{"compound": "monoclinic ordered Sn₀.₂₅Ge₀.₂₅Si₀.₅O₂", "space_group": "C2", "system": "+2.4% (100) biaxial strain", "method": "GGA-PBE", "remark": "doubtful", "hole mass (harmonic mean over directions) [m_e]": 3.663}